Within r²SCAN, C1 Cr2 Ta1 [#65] is found to have an energy of formation of -0.01 eV/atom.